{"formula": "Ni9ZnAs2", "sg": "I4/mmm, no. 139", "xc": "DFT (r2SCAN)", "plasma frequency ω_p [eV]": 2.63, "RMS Fermi velocity [×10⁵ m/s]": 2.28, "ρ·λ [×10⁻¹⁶ Ω m²]": 19.1, "smallest principal plasma frequency [eV]": 2.07, "maximum Drude plasma frequency [eV]": 2.87, "ρλ along the most favorable axis [×10⁻¹⁶ Ω m²]": 15.6}
{"formula": "CsRhIrSb2", "sg": "I-4m2, no. 119", "xc": "r²SCAN+rVV10", "plasma frequency ω_p [eV]": 3.11, "RMS Fermi velocity [×10⁵ m/s]": 6.05, "ρ·λ [×10⁻¹⁶ Ω m²]": 31.2, "smallest principal plasma frequency [eV]": 1.70, "maximum Drude plasma frequency [eV]": 3.61, "ρλ along the most favorable axis [×10⁻¹⁶ Ω m²]": 23.0}
{"formula": "BaIr2Al5", "sg": "Immm, no. 71", "xc": "DFT (r2SCAN)", "plasma frequency ω_p [eV]": 4.18, "RMS Fermi velocity [×10⁵ m/s]": 5.97, "ρ·λ [×10⁻¹⁶ Ω m²]": 17.7, "smallest principal plasma frequency [eV]": 2.98, "maximum Drude plasma frequency [eV]": 5.31, "ρλ along the most favorable axis [×10⁻¹⁶ Ω m²]": 10.9}
{"formula": "Ti12CuIn3", "sg": "P4/mmm, no. 123", "xc": "DFT (r2SCAN)", "plasma frequency ω_p [eV]": 1.86, "RMS Fermi velocity [×10⁵ m/s]": 1.82, "ρ·λ [×10⁻¹⁶ Ω m²]": 29.2, "smallest principal plasma frequency [eV]": 1.45, "maximum Drude plasma frequency [eV]": 2.04, "ρλ along the most favorable axis [×10⁻¹⁶ Ω m²]": 25.2}